First-principles data

r2SCAN ΔSCF run on amorphous InGaZnO4 with a low mass density of 4.75 g cm⁻³, Zn atom (neighbours O at 1.89, 1.90 and 1.97 Å; H at 1.84 Å; nearest metal Zn at 2.80 Å; 1.84 Å from the defect) at an O vacancy holding two H (charge +2; as one H on metal and a hydroxyl; the missing O was bonded to 1 In and 3 Zn; nearest metals Zn at 1.9 Å, In at 1.9 Å, Zn at 2.0 Å, Zn at 3.1 Å and Zn at 3.2 Å) (remark: not checked against measurements; a learned potential made the glass; without the cell's charged background, about 0.2 eV higher per unit of positive charge) finished: Zn 2p chemical shift in binding energy, referenced to the average of all Zn sites in the defect-free film = 0.03 eV